DFT results

Compound & Space group & System & Theory & Remark & d_min(Ga-N) at the Ga core [Å] & Length of the most extended gallium–nitrogen bond at the gallium core [Å] & Ga–Ga bond distance in the Ga core [Å] \\
\hline
GaN (gallium mononitride) & No. 186 & (0001) Shockley partial with b = 1/3⟨1-100⟩ and 30° character, Burgers vector 1/3⟨1-100⟩, line along ⟨11-20⟩, glide plane (0001), core structure: Ga core: glide set, with its core atoms paired along the line; N core: glide set, unreconstructed, dipole array with cores 15 Å apart & DFT (r2SCAN) & not checked against measurements; the cell has little or no gap, so it may not be converged & 1.90 & 2.02 & 2.65 \\